[r²SCAN] In at the Σ3 (112)[1-10] symmetric tilt grain boundary in bcc Mo, substituting on the most compressed Mo site, one solute atom per 0.73 nm² (remark: this method missed its lab check): solute segregation energy, referenced to a substitutional site in bulk Mo (negative values favour segregation) = 0.02 eV